First-principles data

•C(C)_3 defect near the interface of SiO2 on diamond(111), 0.9 Å into the diamond from interface 2, Fermi level at the VBM of diamond, against H2 molecules
functional: r²SCAN
remark: one site in one model; not checked against measurements
formation energy from the H-passivated site (charge +1): 2.51 eV
formation energy from the H-passivated site (charge 0): 2.12 eV
formation energy from the H-passivated site (charge -1): 4.78 eV